First-principles data

KSi₂P₃ (C2/c), with r2SCAN cell and atomic positions by HSE -> computed minimum direct energy gap 1.77 eV